crystal	system	method	remark	log10 of the equilibrium fractional coverage by the intact molecule, ignoring reactions (250 °C)
amorphous TiO₂ with 4.1 OH/nm²	pyridine adsorbed, surface cell area 1.46 nm², p = 10 Pa	transition-state theory on rev-vdW-DF2//r2SCAN+rVV10	not checked against measurements; one patch of a glass that a learned potential made	-2.2
2×1-reconstructed Ge(100) with both atoms of each dimer terminated by one H apiece	(dimethylamino)trimethylsilane adsorbed, surface cell area 1.28 nm², p = 10 Pa	transition-state theory on ωB97M-V//r2SCAN+rVV10	not checked against measurements	-8.5